aluminum arsenide (AlAs), +1.5% strain applied along the [110] axis / DFT (r2SCAN) / density: 3.670 g/cm³ / average nearest-neighbor distance: 2.459 angstrom / shortest As nearest-neighbour distance: 2.459 angstrom / distance from As to its farthest first-shell neighbor: 2.471 angstrom / avg. transverse strain εT: -0.365 % [lab value: unstrained AlAs (zincblende, F-43m): density 3.76 g/cm³]